MACE-MPA-0 (machine-learned potential) predicts that a neutral O vacancy (V_O) (site 2 of 4) in NbO8TaY2 [P2] (24-atom simulation cell, with respect to the elemental phases) has a formation enthalpy of 5.68 eV. GGA-PBE predicts that the (010) HfO4Zr surface [P21/m] (5.4 Å thick) has an E_surf of 1.44 J m⁻². DFT-LDA gives a neutral C vacancy (site 1 of 4) in Sn5C4Ge [Cm] (30-atom cell, from the pure elements) (remark: doubtful: it includes the strain energy of another functional's geometry) a formation enthalpy of -2.56 eV. DFT-LDA gives a neutral Zr vacancy (V_Zr) in epsilon-H2Zr [I4/mmm] (24-site supercell) an electronic DOS in a window of about ±0.4 eV centered on the Fermi energy of 0.256 states/eV per atom. r2SCAN meta-GGA predicts that the (100) Pb2SSe surface [P4/nmm] (8.6 Å thick) has an E_surf of 0.27 J m⁻². r2SCAN meta-GGA predicts that neutral Al on the vanadium site (Al_V) in 211 MAX phase AlCV2 (32-site supercell) has an electronic DOS in a window of about ±0.4 eV centered on the Fermi energy of 0.498 states/eV per atom. HSE06@PBE predicts that the (100) BaO4Sr surface [Pmn21] (10.1 Å thick) has a theoretical minimum direct energy gap of 3.951 eV. WC gives the (11-20) C2HfSi surface [R3m] (6.6 Å thick) an ionization energy of 3.56 eV. r2SCAN meta-GGA gives the (11-20) surface of wurtzite SnC [P63mc] (10.7 Å film, hydrogen-capped) a CBM depth below vacuum of 2.49 eV. LDA (VWN) gives LiS4Ta2 [P-3m1] an electronic DOS in a window of about ±0.2 eV centered on the Fermi energy of 0.391 states/eV per atom. GGA-PBEsol gives NbO4Y [P2/c] a density of 5.662 g cm⁻³, an average nearest-neighbor distance of 1.967 Å, a cell parameter a of 5.090 Å, a lattice constant b of 5.394 Å, a c-axis lattice parameter of 5.281 Å and a β angle of the conventional unit cell of 96.11 deg. When NbO4Y (C2/c) is measured, the density is 5.52 g/cm³. PBE+D3(BJ) predicts that a 2D form of 3R-MoSe2 [R3m] (layer count 1) has an ionization energy of 5.28 eV.